First-principles data

* Sn2PN3 in P21: HSE06 calculated lowest direct bandgap 1.094 eV
* rhombohedral Co1 In2 Ni1 Sn2 in #160, (112̄0) biaxial strain, ε_∥ = +1.6%, ε_⊥ = 0: PBEsol electronic DOS in a window of about ±0.2 eV centered on the Fermi energy 0.602 states/eV per atom, ΔE vs. the undeformed cell 6.554 meV/atom, mean in-plane stress σ_∥ (positive = tensile) 3.368 GPa
* monoclinic C₂H₂Cl₄ in #14: r2SCAN+D3(BJ) lattice parameter a 8.831 angstrom, cell length b 10.49 angstrom, lattice parameter c 12.30 angstrom, theoretical density 1.958 g/cm3, average nearest-neighbor distance 1.432 angstrom, β (conventional cell) 90.44 deg
* Ca2SiSe4 in P21/m, on the lattice of Ca2SiS4: HSE06 calculated lowest direct bandgap 2.829 eV